TASK gives V_O near the a-Al2O3/a-InGaZnO4 interface (layer: amorphous InGaZnO4, distance from interface 1: 3.8 Å, bonded atoms: 3 Ga) (remark: one site in one model; shallow levels aren't counted; a nearby site is lower; a lower state of another sort isn't counted; a lower structure may be missing) a thermodynamically stable charge state with EF at the valence band maximum of amorphous InGaZnO4 of 2 e and a q(EF = E_CBM), a-InGaZnO4 of 0.00 e.